Computed values

compound	method	remark	Eth (thermochemical, 0 K) [eV]
gas-phase dissociative ionization e⁻ + SbCl2(NEt2) → SbCl(NEt2)⁺ + Cl + 2 e⁻	r2SCAN-D4//ωB97X-D3(BJ)	not checked against measurements	10.06